Simulation summary

* Ru(CH2CHCHCH2)(CO)2(a) → Ru(CH2CHCHCH2)(CO)(a) + CO(a) on the ruthenium (0001) surface: rev-vdW-DF2 Ru–C distance in the transition state, breaking bond 2.41 Å, magnitude of the imaginary frequency at the transition state in the rigid-slab approximation 106 cm-1, Q_ads^TS (Bader, net) -0.55 e, E_ZPE(TS) − E_ZPE(IS) 0.06 eV
* the reaction RuCl(CO)* → RuCl* + CO* on Al-terminated RuAl(100) precovered with 5.6 I per nm², 1.07 nm² cell: rev-vdW-DF2 (remark: the barrier may be too high, as the path starts above the reactants' lowest state; the saddle has no imaginary mode on a rigid slab; the surface itself rearranges) Ru–C distance in the transition state, breaking bond 2.37 Å, Q_ads^TS (Bader, net) -2.23 e, E_ZPE(TS) − E_ZPE(IS) -0.04 eV
* reaction Ru(tmm)(CO)* → Ru(CO)* + tmm* on Ru/Si-terminated CsCl-type RuSi(110), tmm: trimethylenemethane: rev-vdW-DF2 (remark: the barrier may be too low, as DFT didn't follow the whole path; DFT didn't follow the whole path) Ru–C distance in the transition state, breaking bond 3.58 Å, magnitude of the imaginary frequency at the transition state in the rigid-slab approximation 31 cm-1, Q_ads^TS (Bader, net) -1.36 e, E_ZPE(TS) − E_ZPE(IS) -0.06 eV